DFT results

With harmonic transition-state theory on rev-vdW-DF2, we obtain for HCOOH(a) → COOH(a) + H(a) on the Rh(211) surface with a preadsorbed chlorine density of 5.6 atoms/nm² (supercell area of 1.07 nm²) (remark: this method missed its lab check on clean surfaces' barriers; the barrier may be too high, as the path starts above the reactants' lowest state) a log10 of the forward rate constant in s⁻¹ (200 °C) of 6.5, a log10 of the forward rate constant in s⁻¹ (300 °C) of 7.4 and a log10 of the forward rate constant in s⁻¹ (400 °C) of 8.1. With harmonic transition-state theory on rev-vdW-DF2, we obtain for H abstraction from adsorbed AlH2Cp, giving adsorbed AlHCp and adsorbed H, on Al/Ru-terminated RuAl(110) (remark: this method missed its lab check on barriers; an adsorbate's ring lies on the surface, and has nearly left its metal) a log10 of the forward rate constant in s⁻¹ (200 °C) of 12.0, a log10 of the forward rate constant in s⁻¹ (300 °C) of 12.2 and a log10 of the forward rate constant in s⁻¹ (400 °C) of 12.4.